DFT results

TiNbMo [P3m1]
functional: r2SCAN meta-GGA
Tc with μ* = 0.10: 8.8 K
Tc with μ* = 0.16: 5.0 K